First-principles data

DFT (r2SCAN) predicts that O vacancy with added H near the amorphous Al2O3/amorphous In3GaZn2O8 interface (distance from interface 2 into the amorphous In3GaZn2O8: 0.6 Å) (remark: one site in one model; a lower structure may be missing; the passivant doesn't stay bonded at the defect; not checked against measurements) has a hydrogen binding energy (positive when bound, relative to the free atom) for E_F at the top of the valence band of amorphous In3GaZn2O8 of 4.11 eV and a dissociation energy for release of a free H atom, E_F at midgap of a-In3GaZn2O8 of 3.52 eV.
HISS gives substitutional copper (Cu_Ga) with additional hydrogen near the a-Al2O3/a-InGaZnO4 heterointerface (distance from interface 1 into the amorphous InGaZnO4: 1.9 Å) (remark: one site in one model; includes a wider rearrangement of the stack; its depth differs with its charge; not checked against measurements) an energy released on binding a free H atom, with the defect in charge state +2 both before and after of 4.24 eV, an energy released on binding a free H atom, with the defect in charge state +1 both before and after of 4.11 eV, a hydrogen binding energy (positive when bound, relative to the free atom) for E_F at the top of the valence band of amorphous InGaZnO4 of 5.57 eV and a dissociation energy for release of a free H atom, E_F at midgap of a-InGaZnO4 of 4.68 eV.
HISS predicts that O vacancy with added H near the amorphous HfO2/amorphous InGaZnO4 interface (distance from interface 1 into the amorphous HfO2: 1.1 Å) (remark: one site in one model; includes a wider rearrangement of the stack; not checked against measurements) has an energy released on binding a free H atom, with the defect in charge state +1 both before and after of 4.62 eV.
hybrid DFT (HSE06) predicts that an O vacancy with added H near the interface of amorphous HfO2 on amorphous InGa3Zn2O8 (2.5 Å into the amorphous InGa3Zn2O8 from interface 1) (remark: one site in one model; the passivant doesn't stay bonded at the defect; not checked against measurements) has an energy released on binding a free H atom, with the defect in charge state +1 both before and after of 3.09 eV.
HISS predicts that the hydrogen-decorated oxygen vacancy close to the a-Al2O3/bixbyite-In2O3(001) interface (distance from interface 1 into the amorphous Al2O3: 5.2 Å) (remark: one site in one model; a nearby site is lower; a lower state of another sort isn't counted; a lower structure may be missing; the passivant doesn't stay bonded at the defect; includes a wider rearrangement of the stack; not checked against measurements) has an energy released on binding a free H atom, with the defect in charge state +2 both before and after of 2.36 eV, an E_bind referenced to a free H atom (Fermi energy at the VBM of bixbyite-phase In2O3, positive if favorable) of 9.07 eV and a BE w.r.t. free H atom (positive = bound, midgap E_F in bixbyite In2O3) of 7.30 eV.
DFT (r2SCAN) predicts that O vacancy with added H near the amorphous Al2O3/amorphous InGa3Zn2O8 interface (distance from interface 1 into the amorphous InGa3Zn2O8: 4.9 Å) (remark: one site in one model; not checked against measurements) has an energy released on binding a free H atom, with the defect in charge state +1 both before and after of 2.81 eV.
HISS gives V_O–H complex near the a-SiO2/a-InGaZnO4 interface, model 2 (distance from interface 2 into the amorphous SiO2: 5.7 Å) (remark: one site in one model; the passivant doesn't stay bonded at the defect; its depth differs with its charge; not checked against measurements) a hydrogen binding energy (positive when bound, relative to the free atom) for E_F at the top of the valence band of amorphous InGaZnO4 of 5.37 eV and a dissociation energy for release of a free H atom, E_F at midgap of a-InGaZnO4 of 3.59 eV.
r2SCAN+rVV10 predicts that an O dangling bond (backed by two Al) with added H near the interface of amorphous Al2O3 on monolayer MoS2 (1.2 Å into the amorphous Al2O3 from interface 1) (remark: one site in one model; a lower structure may be missing; not checked against measurements) has an energy released on binding a free H atom, with the defect in charge state 0 both before and after of 5.27 eV, a binding energy (positive if bound) relative to a free H atom (Fermi level at the VBM of monolayer MoS2) of 5.27 eV, a binding energy (positive if bound) relative to a free H atom (Fermi level at mid-gap of monolayer MoS2) of 4.55 eV and a binding energy (positive if bound) relative to a free H atom (Fermi level at the CBM of monolayer MoS2) of 3.69 eV.
hybrid DFT (HSE06) predicts that a Si vacancy with added H near the interface of SiO2 on the polar faces of 4H-SiC (interface 1 (SiO2 on the silicon face, (0001), of 4H-SiC), 3.2 Å into the 4H-SiC) (remark: one site in one model; the defect moves or rebonds away from this site; a broken-symmetry spin state; not checked against measurements) has an energy released on binding a free H atom, with the defect in charge state 0 both before and after of 4.14 eV.
DFT (r2SCAN) predicts that a Si dangling bond (backed by three Si, a centre of the Pb family) with added H near the interface of SiO2 on Si0.75Ge0.25(110) strained to the silicon lattice (within Si0.75Ge0.25, 1.0 Å from interface no. 1) (remark: one site in one model; a lower structure may be missing; the same calculation in HSE06 missed its lab check) has an energy released on binding a free H atom, with the defect in charge state 0 both before and after of 3.44 eV, a binding energy relative to an isolated H atom (positive if bound) with the Fermi level at the valence band maximum of Si0.75Ge0.25 of 3.44 eV, an energy released on binding a free H atom with the Fermi level in the middle of the Si0.75Ge0.25 band gap of 3.44 eV and an E_bind(H) (isolated-atom reference, exothermic positive, E_F = E_CBM of Si0.75Ge0.25) of 3.30 eV.
DFT (r2SCAN) gives O vacancy with added H near the amorphous HfO2/amorphous In2O3 interface (distance from interface 1 into the amorphous In2O3: 0.6 Å) (remark: one site in one model; the passivant doesn't stay bonded at the defect; not checked against measurements) an energy released on binding a free H atom, with the defect in charge state +1 both before and after of 4.06 eV.
DFT (r2SCAN) predicts that a Si dangling bond (backed by two Si and one O) with added H near the interface of SiO2 on Si(001) (model 3) (0.8 angstroms inside the silicon from interface 2) (remark: one site in one model; a lower structure may be missing; the same calculation in HSE06 missed its lab check) has an energy released on binding a free H atom, with the defect in charge state 0 both before and after of 3.37 eV, a H binding energy with respect to the isolated atom, Fermi energy at the valence-band edge of Si (positive if binding is favourable) of 3.09 eV, a binding energy E_b with respect to a free H atom (E_F at Si mid-gap, E_b > 0 if bound) of 3.37 eV and a dissociation energy to release a free H atom with the Fermi level at the CBM of Si (positive if bound) of 3.37 eV.
DFT (r2SCAN) predicts that an O vacancy with added H near the interface of amorphous HfO2 on amorphous InGaZn4O7 (6.7 Å into the amorphous InGaZn4O7 from interface 1) (remark: one site in one model; not checked against measurements) has an energy released on binding a free H atom, with the defect in charge state +1 both before and after of 3.65 eV.
DFT (r2SCAN) predicts that an O vacancy with added H near the interface of amorphous HfO2 on amorphous In3GaZn2O8 (6.4 Å into the amorphous In3GaZn2O8 from interface 1) (remark: one site in one model; the passivant doesn't stay bonded at the defect; not checked against measurements) has an energy released on binding a free H atom, with the defect in charge state +1 both before and after of 3.34 eV.
DFT (r2SCAN) gives an N dangling bond (backed by two Si) with added H near the interface of SiO2 on Si3N4 (model 2) (distance from interface 2 into the amorphous Si3N4: 1.2 Å) (remark: one site in one model; a lower structure may be missing; not checked against measurements) an energy released on binding a free H atom, with the defect in charge state +1 both before and after of 3.35 eV, an energy released on binding a free H atom, with the defect in charge state 0 both before and after of 4.95 eV, a hydrogen binding energy (positive when bound, relative to the free atom) for E_F at the top of the valence band of amorphous Si3N4 of 4.95 eV, a dissociation energy for release of a free H atom, E_F at midgap of a-Si3N4 of 4.18 eV and a binding energy E_b referenced to an isolated H atom, positive for a bound state, for the Fermi level at the conduction band minimum of amorphous Si3N4 of 2.41 eV.
hybrid DFT (HSE06) predicts that a Ge dangling bond (backed by two Si and one Ge) with added H near the interface of SiO2 on relaxed Si0.25Ge0.75(001) (within Si0.25Ge0.75, 1.4 Å from interface no. 1) (remark: one site in one model; a lower structure may be missing; this method missed its lab check) has an energy released on binding a free H atom, with the defect in charge state 0 both before and after of 3.06 eV, a binding energy relative to an isolated H atom (positive if bound) with the Fermi level at the valence band maximum of Si0.25Ge0.75 of 3.06 eV, an energy released on binding a free H atom with the Fermi level in the middle of the Si0.25Ge0.75 band gap of 3.06 eV and an E_bind(H) (isolated-atom reference, exothermic positive, E_F = E_CBM of Si0.25Ge0.75) of 2.74 eV.